Computed values

AgErSe2 (P212121) by DFT-r2SCAN => nearest neighbours (Ag–Se) 2.71 Å, nearest neighbours (Er–Se) 2.82 Å
WIrTe4 (Cm) by r²SCAN+rVV10 => nearest neighbours (W–Te) 2.59 Å, nearest neighbours (Ir–Te) 2.66 Å
zincblende mercury selenide (F-43m) by r²SCAN+rVV10 => nearest neighbours (Hg–Se) 2.66 Å
fluorite-type cobalt(II) fluoride by r²SCAN+U => nearest neighbours (Co–F) 2.16 Å
Co3TeO8 (R-3m) by r²SCAN+U+rVV10 => nearest neighbours (Co–O) 1.87 Å, nearest neighbours (Te–O) 1.94 Å
Ga3MnSc3Ge2 (P-62m) by DFT-r2SCAN => nearest neighbours (Mn–Ga) 2.56 Å, nearest neighbours (Ga–Ge) 2.61 Å, nearest neighbours (Sc–Mn) 2.80 Å
HgSb2F12 (P-1) by r²SCAN+rVV10 => nearest neighbours (Sb–F) 1.85 Å, nearest neighbours (Hg–F) 2.29 Å
ordered ZnSe0.75S0.25 (R3m) by DFT-r2SCAN => nearest neighbours (Zn–S) 2.33 Å, nearest neighbours (Zn–Se) 2.44 Å
brannerite-type magnesium metavanadate (C2/m) by DFT-r2SCAN => nearest neighbours (V–O) 1.65 Å, nearest neighbours (Mg–O) 2.03 Å
La3N2 (P-3m1) by r²SCAN+rVV10 => nearest neighbours (La–N) 2.48 Å
ScNi2SbO6 (R3) by r²SCAN+U => nearest neighbours (Sb–O) 1.97 Å, nearest neighbours (Ni–O) 2.04 Å, nearest neighbours (Sc–O) 2.05 Å
SnZrS4 (Pmn21) by r²SCAN+rVV10 => nearest neighbours (Sn–S) 2.56 Å, nearest neighbours (Zr–S) 2.56 Å
TiTaC2 (P4/mmm) by DFT-r2SCAN => nearest neighbours (Ta–C) 2.20 Å, nearest neighbours (Ti–C) 2.20 Å
VIrO5 (C2/c) by DFT-r2SCAN => nearest neighbours (V–O) 1.70 Å, nearest neighbours (Ir–O) 1.84 Å
Sr(H2SO4)(HSO4)2 (P-1) by r²SCAN+rVV10 => nearest neighbours (H–O) 1.00 Å, nearest neighbours (S–O) 1.43 Å, nearest neighbours (Sr–O) 2.47 Å
SmPm3O6 (R-3) by DFT-r2SCAN => nearest neighbours (Pm–O) 2.30 Å, nearest neighbours (Sm–O) 2.31 Å
TaSnSe4 (C2/c) by r²SCAN+rVV10 => nearest neighbours (Ta–Se) 2.42 Å, nearest neighbours (Sn–Se) 2.68 Å
AuHgSe (C2/m) by r²SCAN+rVV10 => nearest neighbours (Au–Se) 2.44 Å, nearest neighbours (Hg–Se) 2.57 Å
CaIBr (P21/m) by r²SCAN+rVV10 => nearest neighbours (Ca–Br) 2.90 Å, nearest neighbours (Ca–I) 3.12 Å
Mn3Sb4(N2H4)2(OH)2S8 (P-1) by r²SCAN+rVV10 => nearest neighbours (O–H) 0.98 Å, nearest neighbours (N–H) 1.02 Å, nearest neighbours (Mn–O) 2.13 Å, nearest neighbours (H–S) 2.35 Å, nearest neighbours (Sb–S) 2.44 Å
Sn3PdBa (I4mm) by DFT-r2SCAN => nearest neighbours (Pd–Sn) 2.67 Å, nearest neighbours (Ba–Sn) 3.63 Å
V4SiC2 (Cmcm) by DFT-r2SCAN => nearest neighbours (V–C) 2.00 Å, nearest neighbours (V–Si) 2.39 Å
VMnBr4 (P2/m) by r²SCAN+U+rVV10 => nearest neighbours (V–Br) 2.65 Å, nearest neighbours (Mn–Br) 2.69 Å
Ag2F5 (P-1) by DFT-r2SCAN => nearest neighbours (Ag–F) 1.91 Å
Ta4N5 (I4/m) by DFT-r2SCAN => nearest neighbours (Ta–N) 2.07 Å
C14H14CoN2O8 (P-1) by r²SCAN+rVV10 => nearest neighbours (H–O) 0.98 Å, nearest neighbours (H–C) 1.08 Å, nearest neighbours (C–O) 1.26 Å, nearest neighbours (N–O) 1.32 Å, nearest neighbours (C–C) 1.33 Å, nearest neighbours (Co–O) 2.06 Å
MgNi2O3(O2) (Cmcm) by DFT-r2SCAN => nearest neighbours (O–O) 1.38 Å, nearest neighbours (Ni–O) 1.87 Å, nearest neighbours (Mg–O) 1.96 Å
NiBi2F8 (C2/m) by r²SCAN+U+rVV10 => nearest neighbours (Ni–F) 1.99 Å, nearest neighbours (Bi–F) 2.23 Å
Sn3CdCs2Se8 (P212121) by r²SCAN+rVV10 => nearest neighbours (Sn–Se) 2.48 Å, nearest neighbours (Cd–Se) 2.64 Å, nearest neighbours (Cs–Se) 3.65 Å
AuBiS2 (Pm) by r²SCAN+rVV10 => nearest neighbours (Au–S) 2.33 Å, nearest neighbours (Bi–S) 2.60 Å
Mo4Na3K5O16 (P1) by DFT-r2SCAN => nearest neighbours (Mo–O) 1.75 Å, nearest neighbours (Na–O) 2.30 Å, nearest neighbours (K–O) 2.55 Å
HgSbAs (C2/m) by r²SCAN+rVV10 => nearest neighbours (As–As) 2.44 Å, nearest neighbours (Sb–As) 2.68 Å, nearest neighbours (Hg–Sb) 2.93 Å